Computed values

PBEsol predicts that the band of the symmetric C-H stretch of CH2 bonded to two C (2 modes per cell) at the reacting site after the step O-H* + SiMe3(NC4H8) → O-SiMe2(NC4H8)* + CH4 on α-cristobalite SiO2(101) surface with 4.9 single silanol groups per nm² (cell area 1.6 nm²) (remark: the product may have lower forms) has an average length of the bonds undergoing the stretching vibration of 1.102 Å.